DFT results

Formula, Space group, System, Theory, Result
Lu2O5Se, "Cc, no. 9", -, r2SCAN+rVV10, heat of formation -2.75 eV/atom
InCu2Pd2Ho, "Imm2, no. 44", no spin, r2SCAN meta-GGA, volumetric mass density 10.37 g/cm3; DOS at EF 0.316 per eV per atom